PBEsol run on WNbCSi (Pmm2) finished: bulk modulus = 239 GPa
PBEsol run on SrIn2SnO6 (R-3) finished: bulk modulus = 93 GPa
HISS run on Mg4GeSe5 (I4/m) finished: bulk modulus = 68 GPa
PET-OMAD-S (machine-learned potential) run on MgPd2Zn3 (P6/mmm) finished: bulk modulus = 109 GPa
SevenNet-l3i5 (machine-learned potential) run on Al2Ga2GeO8 (C2/m) finished: bulk modulus = 160 GPa
HSE06 run on Nb3Ni (Pm-3n) finished: bulk modulus = 196 GPa
PBEsol run on ZrAuZn2 (F-43m) finished: bulk modulus = 133 GPa
LDA run on InAlO3 (P63/mmc) finished: bulk modulus = 213 GPa